According to transition-state theory on rev-vdW-DF2//r²SCAN+rVV10, the reaction O-H* + Hf(NMe2)4 → O-Hf(NMe2)3* + HNMe2 (Hf(NMe2)4 = tetrakis(dimethylamido)hafnium) at a full inhibitor layer of phenylphosphonic acid (bound by PhPO3H2 + OH* → PC6H5O3* + H* + H2O; 3.3 per nm²) on amorphous HfO2 with 6.7 OH/nm² (1.19 nm² slab cell, gas phase at 10 Pa) (remark: not checked against measurements; a lower path may exist; one patch of a glass that a learned potential made; with estimated vibrations) has a log10 of the rate constant of the reaction from the adsorbed state in s⁻¹ (250 °C) of -16.0.
According to transition-state theory on ωB97M-V//r²SCAN+rVV10, the reaction Co(C5H5)* + H2 → CoH(C5H5)* + H* (with that H on an atom that held the fragment) on methylated amorphous SiO2 (a model of SiOCH), with 2.8 Si-CH3 and 1.4 OH per nm², carrying the product of O-H* + CoCp2 → O-Co(C5H5)* + CpH (1.45 nm² slab cell, gas phase at 10 Pa) (remark: not checked against measurements; a spin crossing wasn't calculated; one patch of a glass that a learned potential made; the precursor's own reaction is doubtful; the slab may have a lower form; with estimated vibrations) has a log10 of the rate constant of the reaction from the adsorbed state in s⁻¹ (250 °C) of 6.0.
According to transition-state theory on rev-vdW-DF2//r²SCAN+rVV10, the reaction HfCp(OMe)3 → Hf(C5H5)(OMe)2* + OMe* (HfCp(OMe)3 = (cyclopentadienyl)trimethoxohafnium) at a full inhibitor layer of aniline (bound by aniline → C6H6N* + ½ H2; 2.7 per nm²) on clean (110) surface of tungsten (1.48 nm² slab cell, gas phase at 10 Pa) (remark: not checked against measurements; from a constrained structure, not a true saddle; with estimated vibrations) has a log10 of the rate constant of the reaction from the adsorbed state in s⁻¹ (250 °C) of -21.1.
At the transition-state theory on rev-vdW-DF2//r²SCAN+rVV10 level, the reaction HfCp2Me2 → C12H15Hf* + H* (by C-H scission; HfCp2Me2 = bis(cyclopentadienyl)dimethylhafnium) at a full inhibitor layer of acetic acid (bound by AcOH → C2H3O2* + ½ H2; 7.6 per nm²) on clean (0001) surface of ruthenium (1.57 nm² slab cell, gas phase at 10 Pa) (remark: not checked against measurements; a surface atom is drawn up, over an unknown barrier; from a constrained structure, not a true saddle; the inhibitors move aside, over an unknown barrier; with estimated vibrations) shows a log10 of the rate constant of the reaction from the adsorbed state in s⁻¹ (250 °C) of -45.2.